DFT results

Q: What does PBEsol on rescaled r2SCAN geometries give for the Mn-Cl pair (Mn on Cu's site and Cl on Cu's site) in Cu in Fm-3m (108-site supercell) (remark: not checked against measurements; only an order of magnitude, with no vibrational entropy)?
A: The log10 of the equilibrium association constant K = [XY]/([X][Y]) in dilute solution at 100 °C (pair and free-solute concentrations per host atom) is 2.3 and the log10 of the equilibrium association constant K = [XY]/([X][Y]) in dilute solution at 400 °C (pair and free-solute concentrations per host atom) is 2.0.